We ran DD-PBE0 on the Rb_Sr defect (5-fold site) in strontium tin oxide Sr3Sn2O7 (Cmcm) (site fraction 1/6) (remark: doubtful: the moment doesn't fit the electron count, so bands are partly filled on this k-mesh) and found that its computed largest eigenvalue gap in the neighborhood of the Fermi level is 3.789 eV, its computed electronic gap between occupied and empty levels is 0.000 eV, its total spin moment ms of the cell is 0.750 μ_B and its largest local spin magnetic moment μ_spin is 0.118 μ_B.
When Hg substituting for Cd (site 1 of 2) in MgCdTe2 (P1) (1 in 8) is calculated with DFT-r2SCAN, the unit-cell edge length a is 4.612 Å, the lattice constant b is 7.960 Å, the lattice constant c is 7.980 Å, the mean dopant-site bond length (CN = 4) is 2.851 Å and the relative variation of the volume per atom is 0.059 %.